First-principles data

Within DD-r2SCAN, Se_{O} in GaInO4Zn (#10) (with its cations ordered, in its lowest form at each charge) (remark: not checked against measurements) is found to have a minimum eigenvalue of the elastic dipole tensor P(q = +2), electron chemical potential at the VBM (positive for a defect that expands the host) of 16.0 eV, an elastic dipole tensor, middle principal component, q = +2, E_F at VBM, positive if the defect expands the lattice of 19.2 eV and an elastic dipole tensor, max. principal value (q = +2, E_F at VBM, > 0 for expansion) of 35.3 eV.

A vacancy of O next to interstitial H in Si2N2O (Cmc21) (in its lowest form at each charge) was studied in HSE06 (remark: not checked against measurements), where its minimum eigenvalue of the elastic dipole tensor P(q = -1), electron chemical potential at the VBM (positive for a defect that expands the host) equals -11.6 eV, its elastic dipole tensor, middle principal component, q = -1, E_F at VBM, positive if the defect expands the lattice equals -2.4 eV and its elastic dipole tensor, max. principal value (q = -1, E_F at VBM, > 0 for expansion) equals 1.0 eV.

Within RPBE, a monovacancy next to a substitutional vanadium impurity in Cu (#225) (in the lowest form on its migration path) (remark: the same calculation in PBEsol missed its lab check) is found to have a minimum principal component of the elastic dipole tensor (positive = expansive) of -0.5 eV, a P_2, elastic dipole tensor eigenvalue with P_1 ≤ P_2 ≤ P_3 (positive for expansion) of -0.5 eV and a largest principal value of the elastic dipole tensor (positive for lattice expansion) of -0.2 eV.

Within DD-r2SCAN, Pt on Si's site in beta-Si3N4 (P63/m) (in its lowest form at each charge) (remark: not checked against measurements) is found to have a minimum principal component of the elastic dipole tensor for q = 0 (positive = expansive) of -3.1 eV, a middle principal value of the elastic dipole tensor P_ij at q = 0 (positive = expands the crystal) of 7.7 eV and a maximum eigenvalue of the elastic dipole tensor P_ij for q = 0 (positive = expansive) of 24.0 eV.

Within r2SCAN, N_{O}–Cl_{O} in baddeleyite (O2Zr) (in its lowest form at each charge) (remark: not checked against measurements) is found to have a minimum principal component of the elastic dipole tensor for q = 0 (positive = expansive) of -0.4 eV, a middle principal value of the elastic dipole tensor P_ij at q = 0 (positive = expands the crystal) of 7.4 eV and a maximum eigenvalue of the elastic dipole tensor P_ij for q = 0 (positive = expansive) of 22.1 eV.

Within r2SCAN, B on Y's site next to a vacancy of Y in cubic Y2O3 (Ia-3) (in the lowest form on its migration path) (remark: a rival form or path lies close; not checked against measurements) is found to have a minimum eigenvalue of the elastic dipole tensor P(q = -3), electron chemical potential at the VBM (positive for a defect that expands the host) of -3.9 eV, an elastic dipole tensor, middle principal component, q = -3, E_F at VBM, positive if the defect expands the lattice of 2.9 eV and an elastic dipole tensor, max. principal value (q = -3, E_F at VBM, > 0 for expansion) of 21.5 eV.

Within HSE06, Li_{Ga}–F_{N} in hexagonal GaN (in its lowest form at each charge) (remark: not checked against measurements) is found to have a minimum eigenvalue of the elastic dipole tensor P(q = +1), electron chemical potential at the VBM (positive for a defect that expands the host) of 3.7 eV, an elastic dipole tensor, middle principal component, q = +1, E_F at VBM, positive if the defect expands the lattice of 8.9 eV and an elastic dipole tensor, max. principal value (q = +1, E_F at VBM, > 0 for expansion) of 10.1 eV.

Zr_{La} in hexagonal La2O3 (in its lowest form at each charge) was studied in HSE06 (remark: not checked against measurements), where its minimum eigenvalue of the elastic dipole tensor P(q = -1), electron chemical potential at the VBM (positive for a defect that expands the host) equals -3.9 eV, its elastic dipole tensor, middle principal component, q = -1, E_F at VBM, positive if the defect expands the lattice equals 0.9 eV and its elastic dipole tensor, max. principal value (q = -1, E_F at VBM, > 0 for expansion) equals 2.2 eV.

Within PBEsol, N on C's site next to a vacancy of C in 3C-SiC (F-43m) (in the lowest form on its migration path) (remark: a rival form or path lies close; the pair may not be bound; not checked against measurements) is found to have a minimum eigenvalue of the elastic dipole tensor P(q = +2), electron chemical potential at the VBM (positive for a defect that expands the host) of -8.4 eV, an elastic dipole tensor, middle principal component, q = +2, E_F at VBM, positive if the defect expands the lattice of -8.2 eV and an elastic dipole tensor, max. principal value (q = +2, E_F at VBM, > 0 for expansion) of 1.2 eV.

N on O's site next to Ti on Ga's site in beta-Ga2O3 (C2/m) (in its lowest form at each charge) was studied in DD-r2SCAN (remark: the pair may not be bound; the supercell may bias an open shell's anisotropy; not checked against measurements), where its minimum eigenvalue of the elastic dipole tensor P(q = +1), electron chemical potential at the VBM (positive for a defect that expands the host) equals 2.8 eV, its elastic dipole tensor, middle principal component, q = +1, E_F at VBM, positive if the defect expands the lattice equals 5.0 eV and its elastic dipole tensor, max. principal value (q = +1, E_F at VBM, > 0 for expansion) equals 5.4 eV.

Within r2SCAN, Mo_{Ti} in C54 Si2Ti (remark: not checked against measurements) is found to have a minimum principal component of the elastic dipole tensor (positive = expansive) of -3.1 eV, a P_2, elastic dipole tensor eigenvalue with P_1 ≤ P_2 ≤ P_3 (positive for expansion) of -2.6 eV and a largest principal value of the elastic dipole tensor (positive for lattice expansion) of -2.4 eV.

Within r2SCAN, Ag on Si's site in diamond cubic Si (Fd-3m) (in its lowest form at each charge) (remark: the spin is unsure) is found to have a minimum eigenvalue of the elastic dipole tensor P(q = -1), electron chemical potential at the VBM (positive for a defect that expands the host) of -6.6 eV, an elastic dipole tensor, middle principal component, q = -1, E_F at VBM, positive if the defect expands the lattice of 6.3 eV and an elastic dipole tensor, max. principal value (q = -1, E_F at VBM, > 0 for expansion) of 6.3 eV.